rev-vdW-DF2//r2SCAN+rVV10 predicts that the reaction O-SiH3* + H → O-SiH2* + H2 (hydrogen abstraction by a radical; following O-H* + SiH3(NiPr2) → O-SiH3* + HNiPr2; the grafted Si is bonded to one O of the surface) on α-cristobalite SiO2(101) with 4.9 single silanols per nm² (1.63 nm² cell) (remark: not checked against measurements) has a reaction energy from separated reactants to separated products of -0.73 eV, a reaction energy ΔE<sub>r</sub> before product desorption, referenced to the separated reactants of -0.81 eV and an energy of desorption of the volatile reaction product of 0.07 eV. r2SCAN+rVV10//rev-vdW-DF2 predicts that SiCl<sub>3</sub>F(ads) → SiCl<sub>2</sub>F(ads) + Cl(ads) on Si-terminated NiSi<sub>2</sub>(111) (remark: not checked against measurements) has a ΔE of reaction with adsorbates at infinite separation of -1.02 eV. rev-vdW-DF2 on r2SCAN+rVV10 geometries gives the reaction Ti-O + H2 → Ti-H + H-O of one molecule with one Ti-O bond in a-TiO<sub>2</sub> (one typical reaction site, bond length 2.22 Å, first shell of the attacked Ti: 6 O, of the leaving O: 4 Ti at 101°, 109° and 141° to the bond) (remark: the same calculation in r2SCAN+rVV10 missed its lab check on reaction energies; a learned potential made the glass; other bonds change too; the search is unsure in glasses with a metal; reducing the cations instead may be far more favourable; includes a lasting rearrangement of the glass) a ΔE<sub>r</sub> with respect to the isolated gas molecule and the empty glass host (exothermic if < 0) of 1.80 eV. RPBE//rev-vdW-DF2 predicts that the reaction SiH2N(CH3)2* → N(CH3)2* + SiH2* on W(110) (remark: not checked against measurements) has a ΔE of reaction with adsorbates at infinite separation of -0.26 eV. optB88-vdW//r2SCAN+rVV10 predicts that the reaction [C5H5N]* + Ru(PhEt)(Et-chd) → [C5H5N]Ru(PhEt)* + Et-chd (Ru(PhEt)(Et-chd) = (1-ethyl-1,4-cyclohexadiene)(ethylbenzene)ruthenium) at a full inhibitor layer of pyridine (bound by pyridine → pyridine*; 2.5 per nm²), less one molecule per cell, on bare Ru(0001) (1.57 nm² cell) (remark: not checked against measurements; a spectator ligand has slipped on or left its metal) has a reaction energy from the separated reactants to the adsorbed products of -1.84 eV. rev-vdW-DF2 gives the reaction CH2* → CH* + H* on Al-terminated θ-CuAl2(001) (remark: not checked against measurements) a ΔE of reaction with adsorbates at infinite separation of 0.39 eV. r2SCAN+rVV10 gives the reaction EtOH → OEt* + H* (by O-H scission; EtOH = ethanol) on W native oxide, modeled as a-WO<sub>3</sub> with 4.1 OH/nm² (surface cell area 1.46 nm²) (remark: not checked against measurements; one patch of a glass that a learned potential made) a reaction energy from the separated reactants to the adsorbed products of -0.66 eV. rev-vdW-DF2//r2SCAN+rVV10 gives the reaction SiH2(g) + H* → SiH3* (insertion in a surface bond) at a surface Sn atom next to Ge on H-covered Ge(001)-2×1 (2.56 nm² cell) (remark: not checked against measurements; a structure isn't fully relaxed) a reaction energy relative to the separated reactants of -2.92 eV.